We ran PBEsol+SOC on PuSi₃ (#123) and found that its computed energy gap is 0.0 eV.
When NbSbO₅ (#129) is calculated with DFT (PBEsol), the E_f is -1.9 eV/atom.
When TiCoPtAl (P4222) is calculated with DFT (PBEsol), the density of electronic states g(E) within roughly 0.4 eV on either side of the Fermi level is 0.891 states/eV per atom.
We ran DFT (PBEsol) on Sc₅Bi₄Se (#139) and found that its volume per atom is 25 Å3/atom.